Simulation summary

Q: What does DFT-HSE06 give for orthorhombic lithium metastannate (#65) (under uniaxial strain of +2.4% in the [100] direction)?
A: The computed minimum direct energy gap is 4.324 eV, the strain energy is 4.332 meV atom⁻¹ and the σ_uniaxial (tensile > 0) is 5.435 GPa.